DFT results

Na2Ga2GeS6 (Fdd2) | r²SCAN | VB1–VB2 splitting: 0.02 eV
benitoite-type TlGe3TaO9 | r²SCAN | VB1–VB2 splitting: 0.00 eV
LaAcIn2Se4 (P2/m) | r2SCAN+rVV10 | VB1–VB2 splitting: 0.41 eV
Na3NbOF6 (P2_12_12_1) | r²SCAN | VB1–VB2 splitting: 0.00 eV
C14H12Br2HgN2O4 (C2/c) | r2SCAN+rVV10 | VB1–VB2 splitting: 0.00 eV
HfHCl3 (Ima2) | r2SCAN+rVV10 | VB1–VB2 splitting: 0.00 eV
CeAg3Cl7 (Cm) | r2SCAN+rVV10 | VB1–VB2 splitting: 0.35 eV
Ba3SrCa2S6 (C2/m) | r2SCAN+rVV10 | VB1–VB2 splitting: 0.00 eV